[r²SCAN+U] Na2CaMnAl2P2O10H2F4 (space group P-1, no. 2): mean Bader charge (Na) = 0.91 e, mean Bader charge (Ca) = 1.68 e, mean Bader charge (Mn) = 1.63 e, mean Bader charge (Al) = 2.62 e, mean Bader charge (H) = 0.62 e, mean Bader charge (P) = 3.88 e
[DFT-r2SCAN] LuRe2 (space group P63/mmc): mean Bader charge (Lu) = 1.58 e, mean Bader charge (Re) = -0.79 e
[DFT-r2SCAN] GaAgSr (space group P-6m2, no. 187): mean Bader charge (Sr) = 1.38 e, mean Bader charge (Ag) = -0.82 e, mean Bader charge (Ga) = -0.55 e
[r²SCAN+U] Zn3V4P6O24 (space group P-1, no. 2): mean Bader charge (Zn) = 1.45 e, mean Bader charge (V) = 2.05 e, mean Bader charge (P) = 3.89 e, mean Bader charge (O) = -1.50 e
[r²SCAN+rVV10] RhBa6N2Cl3 (space group C2/m, no. 12): mean Bader charge (Ba) = 1.30 e, mean Bader charge (Rh) = -1.52 e, mean Bader charge (N) = -1.85 e, mean Bader charge (Cl) = -0.86 e
[DFT-r2SCAN] Sc5Ge2Se2 (space group Cmce, no. 64): mean Bader charge (Sc) = 1.43 e, mean Bader charge (Ge) = -1.99 e, mean Bader charge (Se) = -1.60 e
[DFT-r2SCAN] Ga3InBa2Ge4 (space group P-4m2, no. 115): mean Bader charge (Ba) = 1.27 e, mean Bader charge (In) = 0.13 e, mean Bader charge (Ga) = 0.02 e, mean Bader charge (Ge) = -0.69 e
[DFT-r2SCAN] Ir3RhSc4 (space group I4/mmm, no. 139): mean Bader charge (Sc) = 1.62 e, mean Bader charge (Rh) = -1.28 e, mean Bader charge (Ir) = -1.73 e
[DFT-r2SCAN] alpha-HC(NH2)2SnI3 (space group Amm2, no. 38): mean Bader charge (Sn) = 0.97 e, mean Bader charge (C) = 1.37 e, mean Bader charge (N) = -1.31 e, mean Bader charge (H) = 0.41 e, mean Bader charge (I) = -0.59 e
[r²SCAN+rVV10] IrGd6Cl10 (space group P-1, no. 2): mean Bader charge (Gd) = 1.75 e, mean Bader charge (Ir) = -2.77 e, mean Bader charge (Cl) = -0.78 e
[DFT-r2SCAN] La8Zn2Sn (space group C2/m): mean Bader charge (La) = 0.62 e, mean Bader charge (Zn) = -1.56 e, mean Bader charge (Sn) = -1.81 e
[r²SCAN+U] V2Cd2CuO8 (space group P-1, no. 2): mean Bader charge (Cu) = 1.25 e, mean Bader charge (Cd) = 1.42 e, mean Bader charge (V) = 2.29 e, mean Bader charge (O) = -1.08 e
[DFT-r2SCAN] AlNbAu2 (space group P4/mmm, no. 123): mean Bader charge (Au) = -1.46 e, mean Bader charge (Nb) = 1.08 e, mean Bader charge (Al) = 1.84 e
[DFT-r2SCAN] Pd5Au2Sn (space group I4/mmm): mean Bader charge (Pd) = -0.13 e, mean Bader charge (Au) = -0.12 e, mean Bader charge (Sn) = 0.92 e
[r²SCAN+rVV10] YZrSb2 (space group R-3m): mean Bader charge (Y) = 1.68 e, mean Bader charge (Zr) = 1.54 e, mean Bader charge (Sb) = -1.61 e
[DFT-r2SCAN] PtNi2W (space group Pnma, no. 62): mean Bader charge (W) = 1.10 e, mean Bader charge (Ni) = -0.08 e, mean Bader charge (Pt) = -0.94 e
[r²SCAN+U] NpTl2CsBr8 (space group P2/m, no. 10): mean Bader charge (Cs) = 0.86 e, mean Bader charge (Tl) = 0.80 e, mean Bader charge (Np) = 2.18 e, mean Bader charge (Br) = -0.58 e
[DFT-r2SCAN] Mn2Y2C3 (space group C2/m, no. 12): mean Bader charge (Y) = 1.75 e, mean Bader charge (Mn) = 0.76 e, mean Bader charge (C) = -1.68 e
[DFT-r2SCAN] IrSbSe (space group Pca21): mean Bader charge (Ir) = -0.37 e, mean Bader charge (Sb) = 0.75 e, mean Bader charge (Se) = -0.37 e
[r²SCAN+rVV10] NbNa2RbBr8 (space group P-1, no. 2): mean Bader charge (Rb) = 0.88 e, mean Bader charge (Na) = 0.87 e, mean Bader charge (Nb) = 2.17 e, mean Bader charge (Br) = -0.60 e
[DFT-r2SCAN] Pd4Li3Ge (space group I4/mmm, no. 139): mean Bader charge (Li) = 0.84 e, mean Bader charge (Pd) = -0.71 e, mean Bader charge (Ge) = 0.30 e
[DFT-r2SCAN] C15 Al2Ho: mean Bader charge (Ho) = 1.26 e, mean Bader charge (Al) = -0.63 e
[DFT-r2SCAN] Pt9Sc2Ba (space group R-3m, no. 166): mean Bader charge (Ba) = 1.29 e, mean Bader charge (Sc) = 1.75 e, mean Bader charge (Pt) = -0.53 e
[r²SCAN+rVV10] C18H9Cl3N6O3 (space group P-1, no. 2): mean Bader charge (C) = 0.61 e, mean Bader charge (H) = 0.11 e, mean Bader charge (O) = -1.19 e, mean Bader charge (N) = -1.28 e, mean Bader charge (Cl) = -0.23 e